CuN<sub>3</sub> (space group I4<sub>1</sub>/amd) by r²SCAN => density 3.48 g/cm³, energy above competing phases 615 meV/atom, cohesive energy 3.96 eV/atom; vs measured: CuN3 (tetragonal, I41/a): density = 3.26 g/cm³ (298 K)
LiO<sub>3</sub> (space group Cmc2<sub>1</sub>) by r²SCAN => formation energy -0.7 eV per atom
B<sub>3</sub>CN<sub>3</sub> (space group R3m) by HSE => computed band gap 5.2 eV
Sr2CuO2Cl2 (space group I4/mmm) by r²SCAN+rVV10 => computed least direct gap 1.25 eV